DFT results

At the r²SCAN level, the (110) surface of NiAsSe (P213) (ending in half a plane of Se over Ni2AsSe) shows a work function Φ of 5.16 eV. At the r²SCAN level, pyrochlore Lu2O7Ru2 (110) (half a layer of O termination above half a layer of LuRu, half a layer of O and LuRuO3) shows a surface energy per unit area of 1.53 J/m^2. At the r²SCAN level, the (110) surface of Ti4C3O (Cmmm) (ending in half a plane of CO over 2 Ti) shows a surface energy per unit area of 2.90 J/m^2. At the HSE06 level, As_O in rutile titanium dioxide (P4_2/mnm) shows a transition level ε(+/-) measured from the VBM of 2.94 eV and a transition level ε(+/-) measured down from the CBM of 0.47 eV. At the HSE06 level, ordered Ba0.5Sr0.25Ca0.25Se (10-1) (P2/m) (Se termination above BaSr, from the bulk band edges) shows an ionization potential of 4.75 eV. According to r²SCAN, Li13Sn5 (0001) (P-3m1) (half a layer of Li termination above Li and Sn) has a work function Φ of 2.45 eV. According to r2SCAN with HSE06 band edges, N_O in Mo4O16Rb4Th (C2/c) (site 8f at 0.06 0.44 0.37) (remark: further charges may be stable) has a transition level ε(3+/2+) measured from the VBM of 0.24 eV, a transition level ε(3+/2+) measured down from the CBM of 4.91 eV, a transition level ε(2+/+) measured from the VBM of 1.25 eV, a transition level ε(2+/+) measured down from the CBM of 3.89 eV, a transition level ε(+/-) measured from the VBM of 2.11 eV and a transition level ε(+/-) measured down from the CBM of 3.04 eV. According to r2SCAN+rVV10 with HSE06 band edges, S_In in InS3Sc (Cmc2_1) (in the growth that favours it most) has a formation energy for EF in the middle of the band gap of 1.22 eV. At the r2SCAN+rVV10 level, ZB indium phosphide (100) (half a layer of In termination above P) shows a half the trace of the surface stress tensor (tensile positive) of 0.2 N/m. According to r²SCAN, the (100) surface of B2 ScIr (Pm-3m) (ending in Ir over Sc) has a work function Φ of 4.33 eV. According to r²SCAN, Mo2RuTi2 (001) (I4/mmm) (half a layer of Ru termination above Ti) has a half the trace of the surface stress tensor (tensile positive) of 0.9 N/m. At the r²SCAN level, Ag3AlCa3 (20-1) (C2/m) (Ca termination above Ca and Ag) shows a work function Φ of 2.71 eV. At the r2SCAN+rVV10 with HSE06 band edges level, a Pr-for-In substitution in trigonal Mg₂In₂Se₅ (P3̄m1) (in the growth environment that most promotes this defect) shows a charge-state +2 formation energy (EF at the VB maximum) of 1.68 eV, a charge-state +1 formation energy (EF at the VB maximum) of 1.65 eV, a charge-state 0 formation energy (EF at the VB maximum) of 1.74 eV and a charge-state -1 formation energy (EF at the VB maximum) of 3.94 eV. At the r2SCAN+rVV10 level, rock salt barium selenide (110) (BaSe termination above BaSe) shows a calculated energy gap at the surface of 1.76 eV. At the r²SCAN level, MgZn2-type TbTc2 (0001) (half a layer of Tc termination above Tb) shows a work function Φ of 2.70 eV. At the r²SCAN level, Heusler Cu2MnSn (111) (Sn termination above Cu and, on the other side, Cu termination above Mn) shows a mean surface excess energy per unit area of 1.16 J/m^2 and a mean direction-averaged surface stress (tensile positive) of 3.2 N/m.